TASK on r2SCAN geometries predicts that MgZnO2 (Pmc21) with Mo on 3.12% of the Zn sites (6.6×10²⁰ cm⁻³) (ordered alloy, periodic array of neutral dopants, at the undoped r2SCAN lattice, site symmetry 1, no spin-orbit coupling) (remark: not checked against measurements; another form is close in energy, and other methods may prefer it; its carriers are neither clearly free nor bound) has a calculated average energy of the lowest majority-spin dopant band in the gap above the VB edge of 2.32 eV, a calculated bottom of the lowest-lying majority-spin impurity band within the bandgap, relative to the VBM of 2.32 eV, a calculated E_top − E_VBM of the lowest majority-spin in-gap impurity band of 2.32 eV, a filling of the lowest majority-spin dopant-induced band inside the gap of 100 %, a localization on Mo of the lowest majority-spin impurity band in the gap of 80 % and a Mo-neighbor weight of the lowest impurity band in the majority-spin gap of 14 %.
LAK on r2SCAN geometries predicts that 4H-SiC (P63mc) with Be on 6.25% of the C sites (3.0×10²¹ cm⁻³) (periodic array of neutral dopants, site beside 4 Si (quasi-cubic), at the undoped r2SCAN lattice, site symmetry 3m, no spin-orbit coupling) (remark: not checked against measurements; another form is close in energy, and other methods may prefer it; the valence band edge is ill-defined) has a calculated average energy of the lowest majority-spin dopant band in the gap above the VB edge of 0.12 eV, a calculated bottom of the lowest-lying majority-spin impurity band within the bandgap, relative to the VBM of -0.67 eV, a calculated E_top − E_VBM of the lowest majority-spin in-gap impurity band of 0.93 eV, a filling of the lowest majority-spin dopant-induced band inside the gap of 100 %, a localization on Be of the lowest majority-spin impurity band in the gap of 25 % and a Be-neighbor weight of the lowest impurity band in the majority-spin gap of 33 %.
TASK on r2SCAN+rVV10 geometries gives P-3m1 HfS2 doped with 3.1×10^20 cm^-3 Nb on Hf sites (2.08% substitution) (bulk layered crystal, periodic array of neutral dopants, at the undoped r2SCAN+rVV10 lattice, site symmetry 2/m, no spin-orbit coupling) (remark: not checked against measurements; another form is close in energy, and other methods may prefer it) a calculated average energy of the lowest majority-spin dopant band in the gap above the VB edge of 1.01 eV, a calculated bottom of the lowest-lying majority-spin impurity band within the bandgap, relative to the VBM of 0.94 eV, a calculated E_top − E_VBM of the lowest majority-spin in-gap impurity band of 1.05 eV, a filling of the lowest majority-spin dopant-induced band inside the gap of 100 %, a localization on Nb of the lowest majority-spin impurity band in the gap of 63 % and a Nb-neighbor weight of the lowest impurity band in the majority-spin gap of 18 %.
TASK on r2SCAN geometries gives SiC (polytype 3C, space group F-43m, dopant Be, C-site dopant occupancy 3.12%, concentration 1.5×10²¹ cm⁻³) (ordered neutral dopants, r2SCAN lattice parameters of the pristine host, site symmetry -42m, spin-orbit coupling neglected) (remark: not checked against measurements; another form is close in energy, and other methods may prefer it; the valence band edge is ill-defined) a calculated average energy of the lowest majority-spin dopant band in the gap above the VB edge of 0.34 eV, a calculated bottom of the lowest-lying majority-spin impurity band within the bandgap, relative to the VBM of 0.14 eV, a calculated E_top − E_VBM of the lowest majority-spin in-gap impurity band of 0.75 eV, a filling of the lowest majority-spin dopant-induced band inside the gap of 100 %, a localization on Be of the lowest majority-spin impurity band in the gap of 25 % and a Be-neighbor weight of the lowest impurity band in the majority-spin gap of 28 %.
TASK on r2SCAN geometries predicts that SiC (polytype 3C, space group F-43m, dopant Cd, C-site dopant occupancy 3.12%, concentration 1.5×10²¹ cm⁻³) (periodically repeated neutral dopants, lattice constants fixed at the undoped r2SCAN values, no SOC) (remark: not checked against measurements; its carriers are neither clearly free nor bound) has a calculated average energy of the lowest majority-spin dopant band in the gap above the VB edge of 1.71 eV, a calculated bottom of the lowest-lying majority-spin impurity band within the bandgap, relative to the VBM of 1.56 eV, a calculated E_top − E_VBM of the lowest majority-spin in-gap impurity band of 2.05 eV, a filling of the lowest majority-spin dopant-induced band inside the gap of 100 %, a localization on Cd of the lowest majority-spin impurity band in the gap of 29 % and a Cd-neighbor weight of the lowest impurity band in the majority-spin gap of 27 %.
TASK on r2SCAN+rVV10 geometries gives Fe-doped 2H-MoSe2 (P63/mmc) with 4.17% of Mo sites substituted (6.7×10²⁰ cm⁻³) (bulk, neutral dopants in a periodic supercell, pristine r2SCAN+rVV10 lattice constants, C2v site symmetry, SOC neglected) (remark: not checked against measurements; another form is close in energy, and other methods may prefer it) a calculated average energy of the lowest majority-spin dopant band in the gap above the VB edge of 0.09 eV, a calculated bottom of the lowest-lying majority-spin impurity band within the bandgap, relative to the VBM of 0.07 eV, a calculated E_top − E_VBM of the lowest majority-spin in-gap impurity band of 0.12 eV, a filling of the lowest majority-spin dopant-induced band inside the gap of 100 %, a localization on Fe of the lowest majority-spin impurity band in the gap of 7 % and a Fe-neighbor weight of the lowest impurity band in the majority-spin gap of 12 %.
HSE06 on r2SCAN geometries predicts that MgZnO2 (Pmc21) with 12.5% of the Mg sites occupied by Mo (2.6×10²¹ cm⁻³) (ordered alloy, periodic array of neutral dopants, at the undoped r2SCAN lattice, site symmetry 1, no spin-orbit coupling) (remark: not checked against measurements; the host is distorted throughout the cell; another form is close in energy, and other methods may prefer it) has a calculated average energy of the lowest majority-spin dopant band in the gap above the VB edge of 1.83 eV, a calculated bottom of the lowest-lying majority-spin impurity band within the bandgap, relative to the VBM of 1.81 eV, a calculated E_top − E_VBM of the lowest majority-spin in-gap impurity band of 1.85 eV, a filling of the lowest majority-spin dopant-induced band inside the gap of 100 %, a localization on Mo of the lowest majority-spin impurity band in the gap of 76 % and a Mo-neighbor weight of the lowest impurity band in the majority-spin gap of 17 %.
LAK on r2SCAN geometries gives β-Ga2O3 (C2/m) with W on 8.33% of the Ga sites (3.2×10²¹ cm⁻³) (periodic array of neutral dopants, site beside 6 O, at the undoped r2SCAN lattice, site symmetry m, no spin-orbit coupling) (remark: not checked against measurements) a calculated average energy of the lowest majority-spin dopant band in the gap above the VB edge of 3.08 eV, a calculated bottom of the lowest-lying majority-spin impurity band within the bandgap, relative to the VBM of 2.90 eV, a calculated E_top − E_VBM of the lowest majority-spin in-gap impurity band of 3.19 eV, a filling of the lowest majority-spin dopant-induced band inside the gap of 100 %, a localization on W of the lowest majority-spin impurity band in the gap of 81 % and a W-neighbor weight of the lowest impurity band in the majority-spin gap of 10 %.
DFT (r2SCAN) predicts that GaAlAs2 (P-4m2) doped with oxygen to 3.4×10²⁰ cm⁻³ (1.56% of the arsenic sites) (ordered alloy, periodic array of neutral dopants, at the undoped r2SCAN lattice, site symmetry mm2, no spin-orbit coupling) (remark: not checked against measurements; another form is close in energy, and other methods may prefer it) has a calculated average energy of the lowest majority-spin dopant band in the gap above the VB edge of 0.80 eV, a calculated bottom of the lowest-lying majority-spin impurity band within the bandgap, relative to the VBM of 0.50 eV, a calculated E_top − E_VBM of the lowest majority-spin in-gap impurity band of 0.90 eV, a filling of the lowest majority-spin dopant-induced band inside the gap of 98 %, a localization on O of the lowest majority-spin impurity band in the gap of 8 % and an O-neighbor weight of the lowest impurity band in the majority-spin gap of 41 %.